Calculated properties

1. ordered Y3Sc0.5Al0.5N4 in R-3m, Vac_Y× center (site 1 of 3), 48-atom simulation cell: r2SCAN (remark: doubtful: the moment doesn't fit the electron count, so bands are partly filled on this k-mesh) total magnetization of the cell 2.261 Bohr magnetons, maximum atom-resolved spin moment 0.365 Bohr magnetons
2. CaP in P-62m, Sn_P center (site 1 of 2), 1/18 substitution: r2SCAN+rVV10 (remark: doubtful) total magnetization of the cell 0.499 Bohr magnetons, maximum atom-resolved spin moment 0.073 Bohr magnetons
3. Ba2LaTaO6 in C2/m, Mn_Ta center, 1/4 substitution: PBEsol+U total magnetization of the cell 2 Bohr magnetons, maximum atom-resolved spin moment 2.935 Bohr magnetons
4. Sr2HfTiO6 in C2/m, In substituting for Ti, 1 in 4: WC (remark: doubtful: the moment doesn't fit the electron count, so bands are partly filled on this k-mesh) total magnetization of the cell 0.702 Bohr magnetons, maximum atom-resolved spin moment 0.076 Bohr magnetons
5. RuAl2 in I4/mmm, Hf substituting for Ru, 1 in 9: mBEEF (remark: doubtful: the moment doesn't fit the electron count, so bands are partly filled on this k-mesh) total magnetization of the cell 2.362 Bohr magnetons, maximum atom-resolved spin moment 0.764 Bohr magnetons
6. K3CrO8 in I-42m, Li_i× center, 24-atom simulation cell: SCAN total magnetization of the cell 3 Bohr magnetons, maximum atom-resolved spin moment 2.006 Bohr magnetons
7. geikielite (MgTiO3) in R-3, Au substituting for Mg, 1 in 8: PBEsol (remark: doubtful: the cell isn't fully relaxed) total magnetization of the cell 1 Bohr magnetons, maximum atom-resolved spin moment 0.443 Bohr magnetons
8. Li3IrO4 in P-1, K_Li center (site 1 of 2), 1/18 substitution: BLYP (remark: doubtful: the moment doesn't fit the electron count, so bands are partly filled on this k-mesh) total magnetization of the cell 1.329 Bohr magnetons, maximum atom-resolved spin moment 0.928 Bohr magnetons
9. zinc-blende BeS, Sn_S center, 1/16 substitution: PBEsol+SOC (remark: doubtful: the moment doesn't fit the electron count, so bands are partly filled on this k-mesh) total magnetization of the cell 1.877 Bohr magnetons, maximum atom-resolved spin moment 0.537 Bohr magnetons, largest orbital moment magnitude on any atom 0.220 Bohr magnetons
10. AuAgF6 in P312, Ag_i× center, 24-atom simulation cell: r2SCAN (remark: doubtful) total magnetization of the cell 1 Bohr magnetons, maximum atom-resolved spin moment 0.223 Bohr magnetons
11. HfSnS2Se2 in C2/m, Sb_Sn center (next to 4 S and 2 Se), 1/4 substitution: r2SCAN+rVV10 (remark: doubtful: the moment doesn't fit the electron count, so bands are partly filled on this k-mesh) total magnetization of the cell 0.556 Bohr magnetons, maximum atom-resolved spin moment 0.088 Bohr magnetons
12. chalcopyrite CuInS2 in I-42d, Gd_In center, 1/8 substitution: PBEsol total magnetization of the cell 7 Bohr magnetons, maximum atom-resolved spin moment 6.860 Bohr magnetons
13. Cs3MnH5 in I4/mcm, H_i× center, 36-atom simulation cell: mBEEF total magnetization of the cell 19 Bohr magnetons, maximum atom-resolved spin moment 4.345 Bohr magnetons
14. Ba5B4O10F2 in C2/c, Ge_B center (site 2 of 2), 1/8 substitution: r2SCAN+D3(BJ)-ATM total magnetization of the cell 1 Bohr magnetons, maximum atom-resolved spin moment 0.147 Bohr magnetons
15. NaSr4B3N6 in Im-3m, B_N× center, 28-atom simulation cell: EV93 total magnetization of the cell 2 Bohr magnetons, maximum atom-resolved spin moment 0.474 Bohr magnetons
16. Cr3Mn3O8 in C2/m, Ta_Cr center (site 1 of 2), 1/6 substitution: PBEsol+U (remark: not the ground state) total magnetization of the cell 45 Bohr magnetons, maximum atom-resolved spin moment 4.670 Bohr magnetons